Calculated properties

| crystal | system | method | remark | ΔE of fission into supported clusters of size 4 and 2 [eV] |
|---|---|---|---|---|
| 6-atom copper cluster on the (110) surface of silicon, each top Si atom capped by one H | lowest form found, unreacted with the surface | HSE06+D3(BJ)//r2SCAN+rVV10 | the same calculation in r2SCAN+rVV10 missed its lab check; includes a change of depth between the clusters; a larger cell may hold a lower, longer shape; rests on an intact structure that is metastable against reacting with the surface | 1.47 |
| a 6-atom Rh cluster on α-cristobalite SiO2(101) with 4.9 NH2 per nm² | lowest form found, unreacted with the surface | HSE06+D3(BJ)//r2SCAN+rVV10 | the same calculation in r2SCAN+rVV10 missed its lab check; may include a change of the surface itself; includes a change of depth between the clusters; rests on an intact structure that is metastable against reacting with the surface; the surface is metastable, as it has a lower form | 1.57 |